Calculated properties

| Crystal | Symmetry | Method | Result | experiment |
|---|---|---|---|---|
| NiPt | Pmmn | r²SCAN | average volume per atom 13.2 A^3/atom | - |
| C₂₀H₁₂N₂O₈ | P1̄, #2 | HSE06 | theoretical Eg (direct) 2.13 eV; theoretical SOC-corrected band gap 2.13 eV | - |
| WFeRuIr | Pmmm, #47 | r²SCAN | ρλ along the worst axis 15.7 ×10⁻¹⁶ Ω m² | - |
| V5Mn4Pd | P4/mmm | r²SCAN | magnetic moment per atom 0.11 μ_B/atom | - |
| HoZnAsO | P4/nmm | r²SCAN | n(Ho 5d) per atom summed over filled states 1.4; band center ε_5d − E_VBM of occupied Ho states -4.71 eV; n(Zn 3d) per atom summed over filled states 10; band center ε_3d − E_VBM of occupied Zn states -7.59 eV; n(As 4s) per atom summed over filled states 1.7; band center ε_4s − E_VBM of occupied As states -10.91 eV | - |
| ZnBe₃Te₄ | P4̄3m, #215 | HSE06 | theoretical Eg (direct) 2.71 eV; theoretical SOC-corrected band gap 2.40 eV; theoretical lowest direct bandgap including spin-orbit interaction 2.40 eV | - |
| Mo₄Cr₃ | I4/mmm, #139 | r²SCAN | average volume per atom 14.4 A^3/atom | - |
| Ni₆AlB₂ | Immm, #71 | r²SCAN | imaginary part of the dielectric constant due to interband transitions at 3 eV 9.1; imaginary part of the dielectric constant due to interband transitions at 5 eV 7.6 | - |
| Sr6Si2NF | Fm-3m | r²SCAN+rVV10 | G 37.2 GPa; elastic modulus (E) 87.7 GPa; Poisson coefficient 0.18; ρ 3.90 g/cm3; incompressibility K 45.8 GPa; universal anisotropy index (5G_V/GR + KV/KR − 6) 0.05 | - |
| La₃Al₄Si₂ | C2/m, #12 | r²SCAN | imaginary part of the dielectric constant due to interband transitions at 0.5 eV 15; imaginary part of the dielectric constant due to interband transitions at 0.75 eV 20; imaginary part of the dielectric constant due to interband transitions at 1 eV 26; imaginary part of the dielectric constant due to interband transitions at 1.25 eV 30; imaginary part of the dielectric constant due to interband transitions at 1.5 eV 32; imaginary part of the dielectric constant due to interband transitions at 2 eV 15 | - |
| Li₂Cu₂NpSe₄ | C2/m, #12 | HSE06 | theoretical band gap 1.20 eV | - |
| CsLiFe₂Cl₈ | C2/m, #12 | r²SCAN+U+rVV10 shifted to the HSE06 gap | photon energy hν at the 1 per micron onset of direct absorption 3.62 eV; theoretical absorption onset energy minus bandgap 0.09 eV; photon energy hν at the 10 per micron onset of direct absorption 3.84 eV; linear absorption coefficient (direct transitions, 589 nm) 0.00 per μm; ideal PCE at 0.5 μm absorber thickness (direct transitions only) 0.8 % | - |
| CaGeIrO₆ | P3̄1c, #163 | r²SCAN | ab-plane hole mass 2.7 m_e; effective mass of holes in the c direction 3.5 m_e | - |
| KBa₂UO₅ | Immm, #71 | r²SCAN+U | electron effective mass for density of states calculations 4.2 m_e; 300 K effective density of conduction-band states NC 2.2e+20 cm^-3; E(next same-spin CB) − E(lowest CB) 0.03 eV; m*_DOS,h 30 m_e; NV (300 K) 4e+21 cm^-3; separation of the two highest valence bands in the VBM spin channel 1.08 eV | - |
| ScPt | Cmcm, #63 | r²SCAN | unscreened Drude plasma energy 4.33 eV; minimum unscreened plasma energy over polarizations 2.69 eV; energy of the lowest plasmon mode 12.14 eV; localized surface plasmon resonance quality factor −ε1/ε2 at 633 nm 0.37; total solar absorptance of an opaque surface 40 %; T_vis of a 10 nm film 31 % | - |
| YZr₂Zn | P4mm, #99 | r²SCAN | E_f -0.11 eV per atom | - |
| CsIn2TiBr6 | Cm | r²SCAN+U+rVV10 shifted to the HSE06 gap | RI at 589 nm (6° from the c axis) 2.24; refractive index (589 nm, nearly ⊥ bc plane) 2.40; RI at 589 nm (along b) 2.88 | - |
| Mg2Ga2Al | P4/mbm | r²SCAN | theoretical band gap 0.00 eV | - |
| TiMnFe | Imma, #74 | r²SCAN | n(Ti 3d) per atom summed over filled states 2.9; mean energy of the filled titanium 3d states measured from the Fermi level -1.74 eV; n(Mn 3d) per atom summed over filled states 5.9; mean energy of the filled manganese 3d states measured from the Fermi level -2.04 eV; n(Fe 3d) per atom summed over filled states 6.8; mean energy of the filled iron 3d states measured from the Fermi level -2.23 eV | - |
| BaAg₂SiTe₂S₂ | Fmm2, #42 | r²SCAN+rVV10 shifted to the HSE06 gap | long-wavelength refractive index 2.62; high-frequency dielectric constant 6.87; real refractive index (589 nm) 2.88; static electronic birefringence 0.185; birefringence value (Δn) at λ = 589 nm 0.250; photon energy hν at the 1 per micron onset of direct absorption 2.50 eV | - |
| MgGa₂SnAs₄ | I4̄2m, #121 | r²SCAN+rVV10 | energy offset between the first and second valence bands 0.00 eV | - |
| Ni2Ge | Pnma | r²SCAN | width of the photon-energy range with hyperbolic dispersion 0.00 eV; avg. Im ε_inter for λ from 800 to 2500 nm 35 | - |
| phase Pi Al₃Si₂O₇(OH)₃ | - | r²SCAN | energy above the convex hull 11 meV atom⁻¹; cohesive energy per atom 5.75 eV per atom; ρ 3.23 g/cm3 | Al3Si2O7(OH)3 (phase pi): density 3.23 g/cm³ |
| Rb₂HfBr₅F | I4mm, #107 | r²SCAN+rVV10 | theoretical lowest direct bandgap including spin-orbit interaction 3.33 eV | - |